Simulation summary

triclinic Sr2WCO6 [No. 2]
functional: HSE06 hybrid DFT
remark: without LO-TO splitting
top optical phonon: 824 cm⁻¹